Calculated properties

We ran r2SCAN+rVV10 on layered hexagonal (held flat) GaN with Zn on 16.7% of the cation sites and Zr on 16.7% of the cation sites (clamped to the wurtzite phase's (0001) plane at +2% biaxial strain, one quasi-random Ga32Zn8Zr8N48 cell) and found that its mean Bader charge on Ga atoms is 1.68 e, its mean Bader charge on Zn atoms is 1.12 e, its mean Bader charge on Zr atoms is 2.31 e and its mean Bader charge on N atoms is -1.69 e.
When zinc and germanium co-doped GaN, hexagonal BN-like polymorph with planarity enforced, 4.17% and 4.17% of cation sites respectively (stress-free, one quasi-random Ga44Zn2Ge2N48 cell) is calculated with r2SCAN+rVV10, the mean Bader charge on Ga atoms is 1.71 e, the mean Bader charge on Zn atoms is 1.14 e, the mean Bader charge on Ge atoms is 2.12 e and the mean Bader charge on N atoms is -1.70 e.
When zinc and tin co-doped GaN, hexagonal BN-like polymorph with planarity enforced, 16.7% and 16.7% of cation sites respectively (stress-free, one quasi-random Ga32Zn8Sn8N48 cell) is calculated with r2SCAN+rVV10, the mean Bader charge on Ga atoms is 1.69 e, the mean Bader charge on Zn atoms is 1.13 e, the mean Bader charge on Sn atoms is 2.13 e and the mean Bader charge on N atoms is -1.67 e.
We ran r2SCAN+rVV10 on zinc blende GaN co-doped with 4.17% Sr and 4.17% Si on the cation sites (stress-free, one quasi-random Ga44Sr2Si2N48 cell) and found that its mean Bader charge on Ga atoms is 1.65 e, its mean Bader charge on Si atoms is 3.13 e, its mean Bader charge on Sr atoms is 1.41 e and its mean Bader charge on N atoms is -1.70 e.
We ran r2SCAN+rVV10 on zinc blende GaN co-doped with 4.17% Sr and 4.17% Sn on the cation sites (stress-free, one quasi-random Ga44Sr2Sn2N48 cell) and found that its mean Bader charge on Ga atoms is 1.64 e, its mean Bader charge on Sn atoms is 2.01 e, its mean Bader charge on Sr atoms is 1.41 e and its mean Bader charge on N atoms is -1.65 e.